Computed values

## Ir2Sc3Y2 [C2/m, no. 12], 193Ir Mössbauer effect
r2SCAN results
nuclear quadrupole splitting of Ir: -3.65 mm/s
electric field gradient (EFG) Vzz at iridium nuclei: -23.2 ×10²¹ V/m²
asymmetry parameter η of the Ir EFG tensor: 0.36

## IrVTaTi [Pmmm, no. 47], 193Ir Mössbauer effect
r2SCAN results
nuclear quadrupole splitting of Ir: 4.73 mm/s
electric field gradient (EFG) Vzz at iridium nuclei: 29.9 ×10²¹ V/m²
asymmetry parameter η of the Ir EFG tensor: 0.41

## Pd8AuBi2 [C2/m], 197Au Mössbauer spectrum
r2SCAN results
nuclear quadrupole splitting of Au: -0.51 mm/s
electric field gradient (EFG) Vzz at gold nuclei: -4.66 ×10²¹ V/m²
asymmetry parameter η of the Au EFG tensor: 0.36

## TaMoIr2 [P4/mmm], 193Ir Mössbauer spectrum
r2SCAN results
nuclear quadrupole splitting of Ir: 0.27 mm/s
electric field gradient (EFG) Vzz at iridium nuclei: 1.61 ×10²¹ V/m²
asymmetry parameter η of the Ir EFG tensor: 0.81

## Ga2IrY8 [C2/m, no. 12], 193Ir Mössbauer effect
r2SCAN results
nuclear quadrupole splitting of Ir: -0.58 mm/s
electric field gradient (EFG) Vzz at iridium nuclei: -3.72 ×10²¹ V/m²
asymmetry parameter η of the Ir EFG tensor: 0.20

## CuIrScSi2 [I-4m2, no. 119], 193Ir Mössbauer effect
r2SCAN results
nuclear quadrupole splitting of Ir: -1.61 mm/s
electric field gradient (EFG) Vzz at iridium nuclei: -10.4 ×10²¹ V/m²
asymmetry parameter η of the Ir EFG tensor: 0.00

## Ga3IrTi6 [P2_1/m, no. 11], 193Ir Mössbauer effect
r2SCAN results
nuclear quadrupole splitting of Ir: 1.21 mm/s
electric field gradient (EFG) Vzz at iridium nuclei: 7.37 ×10²¹ V/m²
asymmetry parameter η of the Ir EFG tensor: 0.64

## IrRh2RuLa6 [R3, no. 146], 193Ir Mössbauer effect
r2SCAN results
nuclear quadrupole splitting of Ir: -2.22 mm/s
electric field gradient (EFG) Vzz at iridium nuclei: -14.4 ×10²¹ V/m²
asymmetry parameter η of the Ir EFG tensor: 0.00

## GaSnIrS2 [Cm], 193Ir Mössbauer spectrum
r2SCAN results
nuclear quadrupole splitting of Ir: 1.13 mm/s
electric field gradient (EFG) Vzz at iridium nuclei: 7.20 ×10²¹ V/m²
asymmetry parameter η of the Ir EFG tensor: 0.30

## Pt2IrCoLa8 [P2/m, no. 10], 193Ir Mössbauer effect
r2SCAN results
nuclear quadrupole splitting of Ir: 4.07 mm/s
electric field gradient (EFG) Vzz at iridium nuclei: 25.1 ×10²¹ V/m²
asymmetry parameter η of the Ir EFG tensor: 0.58

## FrAuSn2 [Cmcm], 197Au Mössbauer spectrum
r2SCAN results
nuclear quadrupole splitting of Au: 2.48 mm/s
electric field gradient (EFG) Vzz at gold nuclei: 23.1 ×10²¹ V/m²
asymmetry parameter η of the Au EFG tensor: 0.25

## Au2RhLa [C2/c, no. 15], 197Au Mössbauer effect
r2SCAN results
nuclear quadrupole splitting of Au: -2.92 mm/s
electric field gradient (EFG) Vzz at gold nuclei: -26.9 ×10²¹ V/m²
asymmetry parameter η of the Au EFG tensor: 0.38

## CrRh2Au [P4/mmm], 197Au Mössbauer spectrum
r2SCAN results
nuclear quadrupole splitting of Au: 0.37 mm/s
electric field gradient (EFG) Vzz at gold nuclei: 3.48 ×10²¹ V/m²
asymmetry parameter η of the Au EFG tensor: 0.00

## AuPd2Y5 [I4/mcm, no. 140], 197Au Mössbauer effect
r2SCAN results
nuclear quadrupole splitting of Au: 0.58 mm/s
electric field gradient (EFG) Vzz at gold nuclei: 5.43 ×10²¹ V/m²
asymmetry parameter η of the Au EFG tensor: 0.00

## AlAu2MgCa [I-4m2, no. 119], 197Au Mössbauer effect
r2SCAN results
nuclear quadrupole splitting of Au: 2.08 mm/s
electric field gradient (EFG) Vzz at gold nuclei: 18.0 ×10²¹ V/m²
asymmetry parameter η of the Au EFG tensor: 0.73

## PuAuTlSe3 [Cmcm, no. 63], 197Au Mössbauer effect
r2SCAN+rVV10 results
nuclear quadrupole splitting of Au: -1.67 mm/s
electric field gradient (EFG) Vzz at gold nuclei: -15.6 ×10²¹ V/m²
asymmetry parameter η of the Au EFG tensor: 0.26

## Ca2IrPd3As4 [P-4m2], 193Ir Mössbauer spectrum
r2SCAN results
nuclear quadrupole splitting of Ir: -1.68 mm/s
electric field gradient (EFG) Vzz at iridium nuclei: -10.9 ×10²¹ V/m²
asymmetry parameter η of the Ir EFG tensor: 0.00

## Ir3Zr2Ge [R-3m, no. 166], 193Ir Mössbauer effect
r2SCAN results
nuclear quadrupole splitting of Ir: -2.50 mm/s
electric field gradient (EFG) Vzz at iridium nuclei: -15.1 ×10²¹ V/m²
asymmetry parameter η of the Ir EFG tensor: 0.67

## IrRu2 [Pnma, no. 62], 193Ir Mössbauer effect
r2SCAN results
nuclear quadrupole splitting of Ir: -0.22 mm/s
electric field gradient (EFG) Vzz at iridium nuclei: -1.43 ×10²¹ V/m²
asymmetry parameter η of the Ir EFG tensor: 0.20

## Ag2AuAsSe4 [I-4], 197Au Mössbauer spectrum
r2SCAN+rVV10 results
nuclear quadrupole splitting of Au: -0.37 mm/s
electric field gradient (EFG) Vzz at gold nuclei: -3.52 ×10²¹ V/m²
asymmetry parameter η of the Au EFG tensor: 0.00

## AuPt2Mo [P4/mmm, no. 123], 197Au Mössbauer effect
r2SCAN results
nuclear quadrupole splitting of Au: 1.05 mm/s
electric field gradient (EFG) Vzz at gold nuclei: 9.93 ×10²¹ V/m²
asymmetry parameter η of the Au EFG tensor: 0.00

## K2Na2IrO4 [P21/c], 193Ir Mössbauer spectrum
r2SCAN results
nuclear quadrupole splitting of Ir: 8.17 mm/s
electric field gradient (EFG) Vzz at iridium nuclei: 53.0 ×10²¹ V/m²
asymmetry parameter η of the Ir EFG tensor: 0.07

## AuAsAt [P-1, no. 2], 197Au Mössbauer effect
r2SCAN+rVV10 results
nuclear quadrupole splitting of Au: 1.94 mm/s
electric field gradient (EFG) Vzz at gold nuclei: 17.1 ×10²¹ V/m²
asymmetry parameter η of the Au EFG tensor: 0.68

## Zn3AuMg2 [Fmmm, no. 69], 197Au Mössbauer effect
r2SCAN results
nuclear quadrupole splitting of Au: 2.32 mm/s
electric field gradient (EFG) Vzz at gold nuclei: 21.8 ×10²¹ V/m²
asymmetry parameter η of the Au EFG tensor: 0.12